First-principles data

amorphous In-Ga-Zn oxide (In:Ga:Zn = 3:1:1), In atom (with a share of the trapped electrons; neighbours O at 2.10, 2.16, 2.16, 2.18 and 2.52 Å; nearest metal Ga at 3.19 Å; 2.14 Å from the defect) at an O vacancy (charge 0; the missing O was bonded to 3 In and 1 Ga; nearest metals In at 2.1 Å, In at 2.1 Å, Ga at 2.2 Å, In at 2.4 Å and In at 2.6 Å)
functional: HSE06 ΔSCF on r2SCAN geometries
remark: not checked against measurements; a learned potential made the glass; it may ionize in a larger cell
In 3d BE shift vs. mean In BE of the defect-free film: -0.51 eV

heavily indium-doped 3C-SiC (F-43m) with 0.926% carbon-site substitution (4.5×10²⁰ cm⁻³), periodic dopants in charge state q = 0, undoped lattice parameters from r2SCAN, w/o SOC
functional: DFT-r2SCAN
remark: not checked against measurements
calculated mean energy of the minority-spin In p level in the gap (above the valence band edge): 1.48 eV
calculated bottom of the minority-spin In p level in the gap (above the valence band edge): 1.42 eV
calculated top of the minority-spin In p level in the gap (above the valence band edge): 1.54 eV
filling of the minority-spin In p level in the gap: 67 %
share on In of the minority-spin In p level in the gap: 31 %

NH$_2$ on Ir(111) in the presence of preadsorbed acac (3.1 ligands/nm²), 1.61 nm² cell, acac: acetylacetonate
functional: optB88-vdW//rev-vdW-DF2
remark: the same calculation in rev-vdW-DF2 missed its lab check on clean surfaces; the layer rearranges into a lower form than its reference; the layer has a lower arrangement that the search missed; the search may have missed a lower arrangement of the layer; the clean surface's cell may differ in width
change in adsorption energy relative to the clean surface (positive = weaker binding): 0.70 eV

gas-phase electron-impact dissociative ionization ZrCl + e⁻ → Cl⁺ + Zr + 2e⁻
functional: CCSD(T)//ωB97X-D3(BJ)
remark: not checked against measurements; a ground state's spin is unsure; an atom's spin-orbit lowering may be too small
reaction threshold energy from thermochemistry at 0 K: 17.38 eV